Computed values

Crystal & Space group & Case & Method & Remark & Result \\
\hline
Bi1 O3 Ru1 & Pm$\bar{3}$m, #221 & - & PBEsol+U & - & net magnetization 0.2 Bohr magnetons per atom \\
K1 O6 Sc1 Ti2 & Pmm2, #25 & - & PBEsol & - & m$_{h}$* (harmonic average over directions) 2.215 m0 \\
Br6 Sn1 Zn1 & - & sheet, +1% biaxial strain in its plane & PW91 & doubtful & average electron effective mass 1.05 m0 \\
Ag2 Ni1 & Immm, #71 & - & MACE-MPA-0 (machine-learned potential) & without LO-TO splitting & ω$_{max}$(Γ) 168 cm-1 \\
Se1 Te2 Zn3 & P3m1, #156 & - & HSE06@PBE & - & calculated electronic band gap 1.5 eV \\
Al1 As2 In2 Sb1 & P3m1, #156 & - & r2SCAN & - & volume per atom 29 A^3/atom \\
Ag1 B2 Co1 Gd1 & I$\bar{4}$m2, #119 & at 16 GPa & PBEsol & - & electronic DOS in a window of about ±0.2 eV centered on the Fermi energy 0.747 states/eV per atom; spin polarization around the Fermi energy -10.51 %; largest single-site spin moment (m$_{max}$) 6.794 μ_B \\
Ag1 F6 Pd1 Rb2 & Fm$\bar{3}$m, #225 & - & vdW-DF-cx & - & volume per atom 16 A^3/atom \\
CdAlInTe4 & I-4 & - & PBEsol & - & ρ$_{calc}$ 5.521 g cm⁻³; average nearest-neighbor distance ⟨d$_{NN}$⟩ 2.690 Å; a-axis length 6.130 Å; unit-cell edge length c 12.24 Å; ⟨d⟩ from the In site to its 4 NNs 2.816 Å \\
CdGePSb & R3m & on the lattice of CdGePAs & rev-vdW-DF2 & - & average v$_{F}$ 3.866 10⁵ m/s \\
lead bromide & R$\bar{3}$m, #166 & - & r²SCAN+rVV10 & without LO-TO splitting & ω$_{max}$(Γ) 124 cm-1 \\
Re1 Se4 W1 & P2$_{1}$/m, #11 & - & rev-vdW-DF2 & - & electronic DOS in a window of about ±0.4 eV centered on the Fermi energy 0.351 states/eV per atom \\